Within r2SCAN, Eu5Sn3S12 [Pmc21] is found to have a mean Bader basin volume (Eu) of 18.6 Å³, a mean Bader basin volume (Sn) of 15.3 Å³ and a mean Bader basin volume (S) of 26.9 Å³. Within r2SCAN, TaCu2Sr3O9 [P-3m1] is found to have a sizes of spin moments (with spin-orbit coupling, Cu) of 0.43 μB. ThBaTl2Se4 [P2/m] was studied in r2SCAN+rVV10, where its field gradient Vzz (Ba) equals 6.59 ×10²¹ V/m², its field gradient's asymmetry (Ba) equals 0.93, its quadrupole coupling size (Ba) equals 37.6 MHz, its highest NQR line (Ba) equals 21.3 MHz, its field gradient Vzz (Th) equals -17.6 ×10²¹ V/m² and its field gradient's asymmetry (Th) equals 0.99. Within r2SCAN, Au4AgSc5 [P4/mmm] is found to have a mean Bader charge (Sc) of 1.64 e, a mean Bader charge (Ag) of -1.42 e and a mean Bader charge (Au) of -1.69 e. LiGaI4 [P21/c] was studied in r2SCAN+rVV10, where its mean Bader basin volume (Li) equals 4.2 Å³, its mean Bader basin volume (Ga) equals 15.3 Å³ and its mean Bader basin volume (I) equals 48.9 Å³. Y6Sb5S [C2/m] was studied in r2SCAN+rVV10, where its band centre from the Fermi level (filled shells, S 3p) equals -4.76 eV. ZnPtNb2 [Pmmm] was studied in r2SCAN, where its interband ε2 (0.5 eV) equals 81, its interband ε2 (0.75 eV) equals 52, its interband ε2 (1 eV) equals 31, its interband ε2 (1.25 eV) equals 27, its interband ε2 (1.5 eV) equals 25 and its interband ε2 (2 eV) equals 22. UMn2Rb2Se6 [C2/m] was studied in r2SCAN+rVV10, where its states at the Fermi level per eV per atom of its element (Mn 3d) equals 0.26, its states at the Fermi level per eV per atom of its element (U 6d) equals 0.044, its states at the Fermi level per eV per atom of its element (U 5f) equals 0.16 and its states at the Fermi level per eV per atom of its element (Se 4p) equals 0.25.